DFT results

We ran r2SCAN+rVV10 on the reaction Si-O-H* + GaMe3 → Si-O-GaMe2* + CH4 (next cycle's ligand exchange; following O-H* + SiCl4 → O-SiCl3* + HCl and then O-SiCl3* + H2O → O-SiCl2(OH)* + HCl and then O-SiCl2(OH)* + H2O → O-SiCl(OH)2* + HCl and then O-SiCl(OH)2* + H2O → O-Si(OH)3* + HCl; the grafted Si is bonded to one O of the surface) on α-cristobalite SiO2(101) with 4.9 single silanols per nm² (1.63 nm² cell) and found that its d(Ga–O) of the new bond in the product is 1.84 angstrom.